DFT results

Q: What does rev-vdW-DF2 give for a Sb<sub>Pt</sub> center (next to 6 S) in a sheet of Pt<sub>3</sub>SeS<sub>5</sub> (1 in 9)?
A: The M<sub>tot</sub> per cell is 0.997 μB and the highest spin moment of any atom is 0.102 μB.

Q: What does r2SCAN meta-GGA give for Rb<sub>2</sub>K<sub>2</sub>Ag<sub>2</sub>AsP in Pm?
A: The computed band gap is 1.5 eV.

Q: What does r2SCAN+D3(BJ) give for an O<sub>F</sub> center (site 1 of 2) in Li<sub>5</sub>HF<sub>4</sub> in R-3m (1 in 16)?
A: The M<sub>tot</sub> per cell is 1 μB and the highest spin moment of any atom is 0.401 μB.

Task: estimate the GGA-PBEsol result for a Pd<sub>5</sub>Ag<sub>2</sub>(001) slab in C2/c (7.1 Å film).
Answer: work function Φ 4.8 eV

Task: estimate the vdW-DF-cx result for an In<sub>2</sub>GaNSb<sub>2</sub>(11-20) slab in P3m1 (10.3 Å film) (remark: doubtful: it includes the strain energy of another functional's geometry).
Answer: E<sub>surf</sub> 0.3 J/m2

Q: What does HSE06 hybrid DFT give for Zr<sub>2</sub>NiGe<sub>2</sub> in C2/m?
A: The DOS near E<sub>F</sub> (about ±0.4 eV) is 0.366 states/eV per atom.

Q: What does HSE06 hybrid DFT give for an In<sub>Zn</sub> center (site 1 of 4) in BeZn<sub>7</sub>Te<sub>8</sub> in Amm2 (1 in 14) (remark: doubtful: it includes the strain energy of another functional's geometry)?
A: The substitution energy E<sub>sub</sub> is 1.6 eV.

Task: estimate the HSE06 hybrid DFT result for a TiPd<sub>2</sub>In(110) slab in Fm-3m (11.2 Å film).
Answer: DOS near E<sub>F</sub> (about ±0.2 eV) 0.521 states/eV per atom